DFT results

DFT (PBEsol) run on MnFeCo3Ni3 [P4mm] finished: E_form = -0.01 eV per atom
DFT (PBE) run on CsCl-type RuSi [Pm-3m, no. 221] finished: E_form = -0.62 eV per atom [observed: RuSi (phase not stated): formation enthalpy -15.9 kcal/mol (298 K)]